Computed values

orthorhombic TiTaMn₆ intermetallic [Pmm2] by r2SCAN meta-GGA => calculated energy band gap 0.00 eV